DFT results

PBE run on ScCu2InO4 (space group P-3m1) finished: formation energy = -1.7 eV per atom
LDA run on FePt2Mn (space group Pmmm) (remark: not the ground state) finished: density of states within about 0.2 eV of the Fermi level = 0.967 states/eV per atom, mean Fermi velocity = 3.402 10⁵ m/s, spin polarisation near the Fermi level = -20.58 %, largest spin moment on one atom = 3.674 μB
PBE run on RbMnTe2 (space group I-4m2), -1.5% biaxial strain in the (001) plane finished: calculated band gap = 0.0 eV
LDA run on Zr2NbO6 (space group P-3m1), +3% biaxial strain in the (0001) plane finished: density of states within about 0.2 eV of the Fermi level = 0.651 states/eV per atom
PET-OMat-S (machine-learned potential) run on CsZnBr3 (space group P63/mmc) finished: volume = 34 Å³ per atom
r2SCAN+D3(BJ) run on SrInPb (space group Pnma) finished: density of states within about 0.4 eV of the Fermi level = 0.356 states/eV per atom
LDA run on CuIn2GeO6 (space group P-6m2), -3% biaxial strain in the (11-20) plane finished: strain normal to the (11-20) plane = 5.647 %
LDA run on Zr5C3Si2 (space group R-3m), at 6 GPa finished: change in volume = -3.102 %
r2SCAN run on CsFeBO3 (space group P212121) finished: largest spin moment on one atom = 3.620 μB
PBE run on MnP-type FeP (space group Pnma) finished: largest spin moment on one atom = 0.677 μB; vs observed: ordered moment 0.37 μB (for Fe, 4.2 K, Fe II site)
PBEsol run on In2GaSe2S, nanosheet, +0.75% uniaxial strain along a shortest lattice vector finished: transverse strain in the plane = -0.210 %
r2SCAN run on KCu2BN2 (space group I4/mmm) finished: formation energy = 0.0 eV per atom
SevenNet-l3i5 (machine-learned potential) run on Fe4Co3 (space group R3) finished: volume = 12 Å³ per atom
PBEsol run on SbVC2 (space group P63mc) finished: volume = 14 Å³ per atom
PET-OMat-S (machine-learned potential) run on CeHf (space group R-3m) finished: shear modulus (Hill average) = 19.91 GPa, Young's modulus (Hill average) = 53.86 GPa, elastic constant C11 = 116.7 GPa, elastic constant C12 = 30.98 GPa, elastic constant C13 = 38.04 GPa, elastic constant C33 = 100.8 GPa
PBEsol run on KLaHfRuO6 (space group F-43m) (remark: doubtful) finished: largest spin moment on one atom = 1.357 μB
r2SCAN run on NaNiO2 (space group P-1) finished: magnetic moment = 0.0 μB per atom
MACE-MPA-0 (machine-learned potential) run on TiTa2NbC4 (space group P2/m) finished: volume = 11 Å³ per atom
PBE run on rock-salt EuO finished: mean Fermi velocity = 1.364 10⁵ m/s, largest spin moment on one atom = 6.572 μB; vs observed: ordered moment 6.9 μB (rock salt, for Eu)
LDA run on TiSSe, nanosheet finished: work function = 5.6 eV
r2SCAN run on HfNbN2 (space group Cm) finished: formation energy = -1.6 eV per atom
PBE run on HfZrNbN3 (space group P3m1) finished: formation energy = -1.5 eV per atom
r2SCAN run on HfSn3O8 (space group Pmmm), at 4.5 GPa finished: hole mass (harmonic mean over directions) = 0.946 m_e
PBE run on Ni4InGe (space group P-6m2) finished: volume = 13 Å³ per atom
LDA run on Th2Sb2SeS (space group P21/m), at 3 GPa finished: calculated band gap = 0.0 eV
PBE run on GeSi2O6 (space group C2) (remark: without LO-TO splitting) finished: highest zone-center phonon = 1092 cm⁻¹
vdW-DF-cx run on Ti2NbN3 (space group Cmmm) finished: formation energy = -1.9 eV per atom
PBE+D3(BJ) run on TaWS2Se2 (space group P3m1), +1.5% biaxial strain in the (0001) plane finished: lattice constant a = 3.338 Å, lattice constant c = 12.29 Å, density = 8.216 g/cm³, mean distance to the nearest neighbour = 2.491 Å, shortest distance from S to its first shell of neighbours = 2.437 Å, longest distance from S to its first shell of neighbours = 2.462 Å
MACE-MPA-0 (machine-learned potential) run on HfGeTi2O8 (space group P2) finished: formation energy = -3.0 eV per atom
PBEsol run on Zn2SnGeO6 (space group C2/m), +2% uniaxial strain along [001] finished: energy relative to the unstrained cell = 2.902 meV/atom, uniaxial stress, positive in tension = 4.309 GPa
non-SCC DFTB (tight binding) run on SiO2 (space group Fddd), +2.4% uniaxial strain along [001] finished: energy relative to the unstrained cell = 2.342 meV/atom, uniaxial stress, positive in tension = 2.482 GPa
PBEsol run on ScInGa2O6 (space group P-3m1) (remark: without LO-TO splitting) finished: highest zone-center phonon = 664 cm⁻¹